First-principles data

Task: estimate the SCAN result for monoclinic MoW₂Si₃Ge₃ [C2, no. 5] (remark: doubtful: it includes the strain energy of another functional's geometry).
Answer: energy relative to the composition-weighted average of W₂MoSi₆ and W₂MoGe₆ in their C222 forms 26.86 meV/atom